First-principles data

Pb2SbAt (R-3m) | r2SCAN+rVV10 | interband contribution to ε2 at 0.5 eV: 2.7 | interband contribution to ε2 at 0.75 eV: 5.6 | interband contribution to ε2 at 1 eV: 8.5 | interband contribution to ε2 at 1.25 eV: 12 | interband contribution to ε2 at 1.5 eV: 21 | interband contribution to ε2 at 2 eV: 40
Ca1 Ga1 Mg1 Zn1 (#216) | r²SCAN | interband contribution to ε2 at 3 eV: 7.0 | interband contribution to ε2 at 5 eV: 5.1